Calculations on an interstitial tantalum atom in rhombohedral Bi₂Te₃ with r2SCAN+rVV10 yield a shortest Ta–Te separation, defect charge +5 of 2.70 Å, a shortest Ta–Te separation, defect charge +4 of 2.81 Å, a shortest Ta–Te separation, defect charge +3 of 2.84 Å and a shortest Ta–Te separation, defect charge +1 of 2.77 Å.